DFT results

formula; space group; case; theory; result; measured
YRuPd; No. 74; -; PET-OMat-S (machine-learned potential); "G_Hill 49.44 GPa; Hill Young's modulus EH 132.1 GPa; Poisson's ratio from the Hill-averaged bulk and shear moduli 0.335; longitudinal sound velocity vl (polycrystalline) 4.732 km s⁻¹; transverse wave speed cT in a polycrystalline solid 2.355 km s⁻¹; ΘD (elastic) 298.0 K"; -
CeZnGe; No. 194; -; SevenNet-l3i5 (machine-learned potential); "G_Hill 32.31 GPa; Hill Young's modulus EH 83.29 GPa; elastic stiffness constant C11 122.5 GPa; elastic stiffness constant C12 49.93 GPa; elastic stiffness constant C13 45.69 GPa; elastic stiffness constant C33 79.24 GPa"; -
Sr2ZrTiO6; P21/c; -; rigid-ion Morse (force field); "G_Hill 77.66 GPa; Hill Young's modulus EH 200.6 GPa; Poisson's ratio from the Hill-averaged bulk and shear moduli 0.291; longitudinal sound velocity vl (polycrystalline) 7.117 km s⁻¹; transverse wave speed cT in a polycrystalline solid 3.862 km s⁻¹; ΘD (elastic) 544.4 K"; -
Mg2Sn3O8; No. 12; same cell size and shape as Mg2Ru3O8; r2SCAN; "G_Hill 36.09 GPa; Hill Young's modulus EH 102.5 GPa; Poisson's ratio from the Hill-averaged bulk and shear moduli 0.420; longitudinal sound velocity vl (polycrystalline) 6.458 km s⁻¹; transverse wave speed cT in a polycrystalline solid 2.404 km s⁻¹"; -
WCrSi3C5; No. 156; -; PET-OMat-S (machine-learned potential); "G_Hill 101.2 GPa; Hill Young's modulus EH 257.4 GPa; elastic stiffness constant C11 342.3 GPa; elastic stiffness constant C12 107.5 GPa; elastic stiffness constant C13 90.87 GPa; elastic stiffness constant C33 429.2 GPa"; -
tetragonal thallium indium telluride; -; -; r2SCAN; "G_Hill 13.07 GPa; Hill Young's modulus EH 32.99 GPa; elastic stiffness constant C11 34.44 GPa; elastic stiffness constant C12 15.71 GPa; elastic stiffness constant C13 13.00 GPa"; -
LiCu4In; No. 216; -; PET-OMat-S (machine-learned potential); "G_Hill 30.06 GPa; Hill Young's modulus EH 80.76 GPa; elastic stiffness constant C11 116.8 GPa; elastic stiffness constant C12 70.67 GPa; elastic stiffness constant C44 35.91 GPa; Poisson's ratio from the Hill-averaged bulk and shear moduli 0.344"; -
Ni2PdIn4; No. 166; -; SevenNet-0 (machine-learned potential); "G_Hill 22.77 GPa; Hill Young's modulus EH 63.14 GPa; elastic stiffness constant C11 115.4 GPa; elastic stiffness constant C12 79.64 GPa; elastic stiffness constant C13 80.77 GPa; elastic stiffness constant C33 120.4 GPa"; -
Pb2MgSi2O7; No. 113; -; SevenNet-0 (machine-learned potential); "G_Hill 30.54 GPa; Hill Young's modulus EH 79.19 GPa; elastic stiffness constant C11 107.9 GPa; elastic stiffness constant C12 51.92 GPa; elastic stiffness constant C13 38.92 GPa; elastic stiffness constant C33 109.0 GPa"; -
TiFe2In; P4/mmm; -; MACE-MPA-0 (machine-learned potential); "G_Hill 72.24 GPa; Hill Young's modulus EH 182.4 GPa; elastic stiffness constant C11 215.8 GPa; elastic stiffness constant C12 49.15 GPa; elastic stiffness constant C13 107.4 GPa; elastic stiffness constant C33 202.7 GPa"; -
KAuSe2; No. 127; -; r2SCAN; "G_Hill 12.06 GPa; Hill Young's modulus EH 31.13 GPa; elastic stiffness constant C11 32.28 GPa; elastic stiffness constant C12 14.81 GPa; elastic stiffness constant C13 12.93 GPa"; -
Ba2ZnP2; No. 36; -; PET-OMAD-S (machine-learned potential); "G_Hill 22.55 GPa; Hill Young's modulus EH 55.96 GPa; Poisson's ratio from the Hill-averaged bulk and shear moduli 0.241; longitudinal sound velocity vl (polycrystalline) 3.782 km s⁻¹; transverse wave speed cT in a polycrystalline solid 2.210 km s⁻¹; ΘD (elastic) 237.8 K"; -
InGa2B2As5; No. 160; -; MACE-MPA-0 (machine-learned potential); "G_Hill 28.52 GPa; Hill Young's modulus EH 74.96 GPa; elastic stiffness constant C11 104.4 GPa; elastic stiffness constant C12 46.87 GPa; elastic stiffness constant C13 44.90 GPa; elastic stiffness constant C33 124.1 GPa"; -
CdHg3BeSe5; Imm2; -; PET-MAD-S 1.6 (machine-learned potential); "G_Hill 18.16 GPa; Hill Young's modulus EH 48.78 GPa; Poisson's ratio from the Hill-averaged bulk and shear moduli 0.343; longitudinal sound velocity vl (polycrystalline) 3.303 km s⁻¹; transverse wave speed cT in a polycrystalline solid 1.614 km s⁻¹; ΘD (elastic) 180.7 K"; -
Sr2LiAuO4; No. 123; -; PBEsol; "G_Hill 50.81 GPa; Hill Young's modulus EH 129.8 GPa; Poisson's ratio from the Hill-averaged bulk and shear moduli 0.277; longitudinal sound velocity vl (polycrystalline) 4.959 km s⁻¹; transverse wave speed cT in a polycrystalline solid 2.753 km s⁻¹"; -
IrNi6Ag; P4/mmm; -; SevenNet-0 (machine-learned potential); "G_Hill 60.91 GPa; Hill Young's modulus EH 165.2 GPa; elastic stiffness constant C11 244.4 GPa; elastic stiffness constant C12 169.6 GPa; elastic stiffness constant C13 170.3 GPa; elastic stiffness constant C33 214.6 GPa"; -
Pb3Si4C2Ge5; R3m; -; PET-OMAD-S (machine-learned potential); "G_Hill 19.40 GPa; Hill Young's modulus EH 53.08 GPa; elastic stiffness constant C11 87.41 GPa; elastic stiffness constant C12 48.23 GPa; elastic stiffness constant C13 57.28 GPa; elastic stiffness constant C33 109.8 GPa"; -
V4Cu; No. 69; under 12 GPa; MACE-MPA-0 (machine-learned potential); "G_Hill 55.83 GPa; Hill Young's modulus EH 154.9 GPa; Poisson's ratio from the Hill-averaged bulk and shear moduli 0.387; longitudinal sound velocity vl (polycrystalline) 6.500 km s⁻¹; transverse wave speed cT in a polycrystalline solid 2.788 km s⁻¹; ΘD (elastic) 405.7 K"; -
MgTaCo2; No. 225; -; PET-OMat-S (machine-learned potential); "G_Hill 78.19 GPa; Hill Young's modulus EH 202.7 GPa; elastic stiffness constant C11 246.2 GPa; elastic stiffness constant C12 125.1 GPa; elastic stiffness constant C44 92.78 GPa; Poisson's ratio from the Hill-averaged bulk and shear moduli 0.296"; -
Pb4CdTe5; No. 71; -; PET-OMat-S (machine-learned potential); "G_Hill 15.03 GPa; Hill Young's modulus EH 39.91 GPa; Poisson's ratio from the Hill-averaged bulk and shear moduli 0.328; longitudinal sound velocity vl (polycrystalline) 2.764 km s⁻¹; transverse wave speed cT in a polycrystalline solid 1.399 km s⁻¹; ΘD (elastic) 143.9 K"; -
CrFePt6; No. 123; -; PET-OMat-S (machine-learned potential); "G_Hill 82.55 GPa; Hill Young's modulus EH 214.1 GPa; elastic stiffness constant C11 251.4 GPa; elastic stiffness constant C12 138.7 GPa; elastic stiffness constant C13 138.7 GPa; elastic stiffness constant C33 244.7 GPa"; -
AlB2; P6/mmm; -; MACE-MPA-0 (machine-learned potential); "G_Hill 70.65 GPa; Hill Young's modulus EH 193.4 GPa; elastic stiffness constant C11 439.3 GPa; elastic stiffness constant C12 193.1 GPa; elastic stiffness constant C13 150.3 GPa; elastic stiffness constant C33 363.7 GPa"; Young's modulus = 412 GPa
Ba2MoWO6; Fm-3m; -; MACE-MPA-0 (machine-learned potential); "G_Hill 50.48 GPa; Hill Young's modulus EH 135.3 GPa; elastic stiffness constant C11 202.9 GPa; elastic stiffness constant C12 110.2 GPa; elastic stiffness constant C44 53.45 GPa; Poisson's ratio from the Hill-averaged bulk and shear moduli 0.340"; -
scandium monosilicate (Sc2SiO5); No. 62; -; rigid-ion Morse (force field); "G_Hill 65.95 GPa; Hill Young's modulus EH 172.8 GPa; Poisson's ratio from the Hill-averaged bulk and shear moduli 0.310; longitudinal sound velocity vl (polycrystalline) 8.612 km s⁻¹; transverse wave speed cT in a polycrystalline solid 4.520 km s⁻¹; ΘD (elastic) 644.5 K"; -
MgPbSeTe; No. 25; -; PET-MAD-S 1.6 (machine-learned potential); "G_Hill 17.45 GPa; Hill Young's modulus EH 44.44 GPa; Poisson's ratio from the Hill-averaged bulk and shear moduli 0.274; longitudinal sound velocity vl (polycrystalline) 3.089 km s⁻¹; transverse wave speed cT in a polycrystalline solid 1.725 km s⁻¹; ΘD (elastic) 182.0 K"; -
Ni2PdCuIn8; No. 89; -; PET-OMat-S (machine-learned potential); "G_Hill 15.79 GPa; Hill Young's modulus EH 44.13 GPa; elastic stiffness constant C11 98.80 GPa; elastic stiffness constant C12 67.44 GPa; elastic stiffness constant C13 58.52 GPa; elastic stiffness constant C33 82.46 GPa"; -
YS2; C2/m; on the lattice of LuS2; MACE-MPA-0 (machine-learned potential); "G_Hill 22.82 GPa; Hill Young's modulus EH 62.95 GPa; Poisson's ratio from the Hill-averaged bulk and shear moduli 0.379; longitudinal sound velocity vl (polycrystalline) 5.498 km s⁻¹; transverse wave speed cT in a polycrystalline solid 2.426 km s⁻¹; ΘD (elastic) 291.7 K"; -
V7Mo; No. 123; -; PET-OMAD-S (machine-learned potential); "G_Hill 12.55 GPa; Hill Young's modulus EH 36.77 GPa; elastic stiffness constant C11 192.4 GPa; elastic stiffness constant C12 185.3 GPa; elastic stiffness constant C13 141.1 GPa; elastic stiffness constant C33 239.1 GPa"; -
Sr2PdAuIn4; No. 38; -; MACE-MPA-0 (machine-learned potential); "G_Hill 19.45 GPa; Hill Young's modulus EH 50.74 GPa; Poisson's ratio from the Hill-averaged bulk and shear moduli 0.304; longitudinal sound velocity vl (polycrystalline) 3.028 km s⁻¹; transverse wave speed cT in a polycrystalline solid 1.607 km s⁻¹; ΘD (elastic) 180.8 K"; -
IrPTe; No. 14; -; PET-MAD-S 1.6 (machine-learned potential); "G_Hill 90.76 GPa; Hill Young's modulus EH 223.5 GPa; Poisson's ratio from the Hill-averaged bulk and shear moduli 0.231; longitudinal sound velocity vl (polycrystalline) 5.089 km s⁻¹; transverse wave speed cT in a polycrystalline solid 3.009 km s⁻¹; ΘD (elastic) 369.5 K"; -
Mn4PtPdNi2; Cmmm; at 10 GPa; PET-OMat-S (machine-learned potential); "G_Hill 121.0 GPa; Hill Young's modulus EH 294.6 GPa; Poisson's ratio from the Hill-averaged bulk and shear moduli 0.217; longitudinal sound velocity vl (polycrystalline) 5.423 km s⁻¹; transverse wave speed cT in a polycrystalline solid 3.259 km s⁻¹; ΘD (elastic) 473.6 K"; -
MgCdZn4O6; P3m1; -; SevenNet-l3i5 (machine-learned potential); "G_Hill 34.19 GPa; Hill Young's modulus EH 93.80 GPa; elastic stiffness constant C11 179.0 GPa; elastic stiffness constant C12 93.50 GPa; elastic stiffness constant C13 84.45 GPa; elastic stiffness constant C33 217.3 GPa"; -